HSE06 run on Ti2TaNi2Al5 in P4/mbm, (100) slab, t_film = 8.6 Å finished: near-Fermi-level density of states (DOS, window half-width ≈ 0.2 eV) = 0.263 states/eV per atom
HISS run on Ti2IrGe2 in C2/m, (100) slab, t_film = 8.7 Å finished: near-Fermi-level density of states (DOS, window half-width ≈ 0.2 eV) = 0.334 states/eV per atom
LDA run on Y4AgAl3 in P4/mmm finished: near-Fermi-level density of states (DOS, window half-width ≈ 0.2 eV) = 0.632 states/eV per atom
r2SCAN+rVV10 run on MgSc2Sn2 in P4/mbm, (100) slab, t_film = 3.7 Å finished: near-Fermi-level density of states (DOS, window half-width ≈ 0.2 eV) = 1.164 states/eV per atom
GGA-PBEsol run on TaMoN2 in P-3m1 finished: near-Fermi-level density of states (DOS, window half-width ≈ 0.2 eV) = 0.383 states/eV per atom, Fermi velocity averaged over the Fermi surface = 6.279 10⁵ m/s, Voigt–Reuss–Hill shear modulus = 229.5 GPa, Young's modulus (Voigt–Reuss–Hill average) = 569.3 GPa, C11 = 582.9 GPa, C12 = 245.6 GPa
OFR2 run on Mg2CuNiGe2 in Ibam, (010) slab, t_film = 12.3 Å finished: near-Fermi-level density of states (DOS, window half-width ≈ 0.2 eV) = 0.554 states/eV per atom
HSE06 run on Y2Pt4InAl, slab cut parallel to the (10-10) plane, film thickness ~8 Å finished: near-Fermi-level density of states (DOS, window half-width ≈ 0.2 eV) = 0.392 states/eV per atom
GGA-PBEsol run on FePdSb4 in P21/c, (010) surface, 12.7 Å film (remark: doubtful: the cells may differ in a second way, such as a distortion that only some of them made, so their differences needn't come from the stated change) finished: near-Fermi-level density of states (DOS, window half-width ≈ 0.2 eV) = 0.476 states/eV per atom
GGA-PBEsol run on Ca4Zn2Al in R-3m, (10-11) slab, t_film = 8.7 Å finished: near-Fermi-level density of states (DOS, window half-width ≈ 0.2 eV) = 0.775 states/eV per atom
HSE06 run on Ti2NbSn in Ama2, (110) slab, t_film = 10.7 Å finished: near-Fermi-level density of states (DOS, window half-width ≈ 0.2 eV) = 0.788 states/eV per atom
TM run on HfPdCuIn in F-43m, (110) slab, t_film = 9.1 Å finished: near-Fermi-level density of states (DOS, window half-width ≈ 0.2 eV) = 0.594 states/eV per atom
GGA-PBEsol run on HoCo2Si2 in I4/mmm, (100) slab, t_film = 5.7 Å finished: near-Fermi-level density of states (DOS, window half-width ≈ 0.2 eV) = 1.473 states/eV per atom, spin polarization near EF = -50.87 %, highest spin magnetic moment among all atomic sites = 3.694 Bohr magnetons
r²SCAN run on CuAl4 in R-3m, (11-20) surface, 11.2 Å film finished: near-Fermi-level density of states (DOS, window half-width ≈ 0.2 eV) = 0.381 states/eV per atom
r2SCAN+SOC run on PtAg in P4/nmm, (110) slab, t_film = 5.9 Å finished: near-Fermi-level density of states (DOS, window half-width ≈ 0.2 eV) = 0.778 states/eV per atom
LDA run on zeta-V4C3, (11-20) slab, t_film = 7.2 Å finished: near-Fermi-level density of states (DOS, window half-width ≈ 0.2 eV) = 0.746 states/eV per atom
r²SCAN run on BaNi2Si in R-3m, (11-20) surface, 12.0 Å film finished: near-Fermi-level density of states (DOS, window half-width ≈ 0.2 eV) = 0.617 states/eV per atom